{"formula": "amorphous mixed oxide of indium, gallium and zinc in the atomic proportions 1:3:2", "case": "O atom (bonded to 2 Ga and 1 Zn; 2.81 Å from the defect) at interstitial H (charge +1; as a hydroxyl; nearest metals Ga at 2.3 Å, Ga at 2.4 Å, Zn at 2.5 Å, Zn at 2.9 Å and Ga at 3.1 Å)", "xc": "r2SCAN", "remark": "not checked against measurements; a learned potential made the glass; includes a lasting rearrangement of the glass; without the cell's charged background, about 0.2 eV higher per unit of positive charge; with the core hole its sign may differ", "initial-state O 1s binding energy relative to the average for oxygen in the defect-free film [eV]": 0.03, "initial-state ΔBE(O 1s) vs. the same atom without the defect [eV]": 0.13}
{"formula": "amorphous mixed oxide of indium, gallium and zinc in the atomic proportions 5:1:3", "case": "O atom (bonded to 3 In and 1 Zn; 3.36 Å from the defect) at an O vacancy holding one H (charge -1; as H on metal; the missing O was bonded to 4 In; nearest metals In at 1.7 Å, In at 1.8 Å, In at 2.2 Å, In at 2.4 Å and Zn at 3.2 Å)", "xc": "r2SCAN", "remark": "not checked against measurements; a learned potential made the glass; it may ionize in a larger cell; metals trap two of the electrons, and in HSE06 such forms are almost never as stable as charge +1; without the cell's charged background, about 0.2 eV higher per unit of positive charge; with the core hole its sign may differ", "initial-state O 1s binding energy relative to the average for oxygen in the defect-free film [eV]": 0.02, "initial-state ΔBE(O 1s) vs. the same atom without the defect [eV]": -0.14}
{"formula": "amorphous mixed oxide of indium, gallium and zinc in the atomic proportions 10:1:1", "case": "O atom (bonded to 2 In and 2 Zn; 3.86 Å from the defect) at interstitial H (charge -1; as H on metal; nearest metals Zn at 1.8 Å, In at 1.9 Å, In at 2.9 Å, In at 3.3 Å and In at 3.4 Å)", "xc": "r2SCAN", "remark": "not checked against measurements; a learned potential made the glass; the structure isn't a minimum in HSE06; usually not the lowest form at this charge; without the cell's charged background, about 0.2 eV higher per unit of positive charge; with the core hole its sign may differ", "initial-state O 1s binding energy relative to the average for oxygen in the defect-free film [eV]": -0.40, "initial-state ΔBE(O 1s) vs. the same atom without the defect [eV]": -0.13}
{"formula": "Ga-Zn-O in the amorphous phase (Ga:Zn at. ratio 1:2)", "case": "O atom (bonded to 3 Ga; 2.02 Å from the defect) at an O vacancy (charge 0; the missing O was bonded to 3 Ga; nearest metals Ga at 1.4 Å, Ga at 1.7 Å, Ga at 2.4 Å, Zn at 3.4 Å and Zn at 3.7 Å)", "xc": "r2SCAN", "remark": "not checked against measurements; a learned potential made the glass; includes a lasting rearrangement of the glass; with the core hole its sign may differ", "initial-state O 1s binding energy relative to the average for oxygen in the defect-free film [eV]": 0.40, "initial-state ΔBE(O 1s) vs. the same atom without the defect [eV]": 0.26}
{"formula": "amorphous mixed oxide of indium, gallium and zinc in the atomic proportions 3:1:1", "case": "O atom (bonded to 2 In and 1 Zn; 3.51 Å from the defect) at an O vacancy (charge 0; the missing O was bonded to 4 In; nearest metals In at 1.8 Å, In at 1.9 Å, In at 2.3 Å, In at 2.8 Å and Zn at 3.8 Å)", "xc": "r2SCAN", "remark": "not checked against measurements; a learned potential made the glass; the structure isn't a minimum in HSE06; includes a lasting rearrangement of the glass; with the core hole its sign may differ", "initial-state O 1s binding energy relative to the average for oxygen in the defect-free film [eV]": -0.11, "initial-state ΔBE(O 1s) vs. the same atom without the defect [eV]": 0.07}
{"formula": "amorphous mixed oxide of indium, gallium and zinc in the atomic proportions 2:1:2", "case": "O atom (bonded to 1 In and 2 Ga; 3.89 Å from the defect) at interstitial H (charge +1; as a hydroxyl; nearest metals Zn at 2.5 Å, Zn at 2.5 Å, Ga at 2.5 Å, In at 2.7 Å and In at 3.2 Å)", "xc": "r2SCAN", "remark": "not checked against measurements; a learned potential made the glass; without the cell's charged background, about 0.2 eV higher per unit of positive charge; with the core hole its sign may differ", "initial-state O 1s binding energy relative to the average for oxygen in the defect-free film [eV]": 0.48, "initial-state ΔBE(O 1s) vs. the same atom without the defect [eV]": 0.07}
{"formula": "In-Ga-O in the amorphous phase (In:Ga at. ratio 1:1)", "case": "O atom (bonded to 2 In and 2 Ga; to 1 In and 2 Ga without the defect; 3.07 Å from the defect) at an O vacancy (charge 0; the missing O was bonded to 2 In and 1 Ga; nearest metals Ga at 1.6 Å, In at 2.0 Å, In at 2.3 Å, In at 3.6 Å and In at 3.7 Å)", "xc": "r2SCAN", "remark": "not checked against measurements; a learned potential made the glass; with the core hole its sign may differ", "initial-state O 1s binding energy relative to the average for oxygen in the defect-free film [eV]": 0.41, "initial-state ΔBE(O 1s) vs. the same atom without the defect [eV]": -0.02}
{"formula": "In-Zn-O in the amorphous phase (In:Zn at. ratio 2:1)", "case": "O atom (bonded to 2 In and 1 Zn; to 2 In and 2 Zn without the defect; 2.88 Å from the defect) at interstitial H (charge +1; as a hydroxyl; nearest metals In at 2.6 Å, In at 2.6 Å, In at 2.7 Å, Zn at 2.8 Å and Zn at 2.9 Å)", "xc": "r2SCAN", "remark": "not checked against measurements; a learned potential made the glass; without the cell's charged background, about 0.2 eV higher per unit of positive charge; with the core hole its sign may differ", "initial-state O 1s binding energy relative to the average for oxygen in the defect-free film [eV]": -0.11, "initial-state ΔBE(O 1s) vs. the same atom without the defect [eV]": 0.02}
{"formula": "amorphous Ga2O3", "case": "O atom (bonded to 3 Ga; 3.49 Å from the defect) at an O vacancy holding two H (charge 0; as two H on metals; the missing O was bonded to 3 Ga; nearest metals Ga at 1.8 Å, Ga at 1.9 Å, Ga at 2.0 Å, Ga at 2.8 Å and Ga at 3.2 Å)", "xc": "r2SCAN", "remark": "not checked against measurements; a learned potential made the glass; with the core hole its sign may differ", "initial-state O 1s binding energy relative to the average for oxygen in the defect-free film [eV]": 0.59, "initial-state ΔBE(O 1s) vs. the same atom without the defect [eV]": 0.14}
{"formula": "amorphous mixed oxide of indium, gallium and zinc in the atomic proportions 5:1:6", "case": "O atom (bonded to 3 In and 1 Zn; 3.90 Å from the defect) at an O vacancy (charge 0; the missing O was bonded to 4 Zn; nearest metals Zn at 1.6 Å, Zn at 1.6 Å, Zn at 1.7 Å, Zn at 2.1 Å and Ga at 3.5 Å)", "xc": "r2SCAN", "remark": "not checked against measurements; a learned potential made the glass; with the core hole its sign may differ", "initial-state O 1s binding energy relative to the average for oxygen in the defect-free film [eV]": -0.46, "initial-state ΔBE(O 1s) vs. the same atom without the defect [eV]": -0.08}
{"formula": "amorphous mixed oxide of indium, gallium and zinc in the atomic proportions 3:2:1", "case": "O atom (bonded to 2 Ga and 1 Zn; 3.63 Å from the defect) at interstitial H (charge -1; as a hydroxyl; nearest metals Zn at 2.4 Å, Ga at 2.4 Å, Ga at 2.5 Å, Ga at 2.7 Å and In at 2.9 Å)", "xc": "r2SCAN", "remark": "not checked against measurements; a learned potential made the glass; metals trap two of the electrons, and in HSE06 such forms are almost never as stable as charge +1; includes a lasting rearrangement of the glass; without the cell's charged background, about 0.2 eV higher per unit of positive charge; with the core hole its sign may differ", "initial-state O 1s binding energy relative to the average for oxygen in the defect-free film [eV]": -0.03, "initial-state ΔBE(O 1s) vs. the same atom without the defect [eV]": -0.33}
{"formula": "reduced-density amorphous InGaZnO4 (ρ = 5.53 g cm⁻³)", "case": "O atom (bonded to 1 In, 1 Ga and 2 Zn; 3.74 Å from the defect) at an O vacancy with one H 2.7 Å away (charge -1; as H on metal; the missing O was bonded to 1 Ga and 2 Zn; the metals nearest to the vacant site are Ga at 1.4 Å, Zn at 1.8 Å, Ga at 2.9 Å, Zn at 3.4 Å and Ga at 3.7 Å)", "xc": "r2SCAN", "remark": "not checked against measurements; a learned potential made the glass; metals trap two of the electrons, and in HSE06 such forms are almost never as stable as charge +1; without the cell's charged background, about 0.2 eV higher per unit of positive charge; with the core hole its sign may differ", "initial-state O 1s binding energy relative to the average for oxygen in the defect-free film [eV]": -0.01, "initial-state ΔBE(O 1s) vs. the same atom without the defect [eV]": -0.02}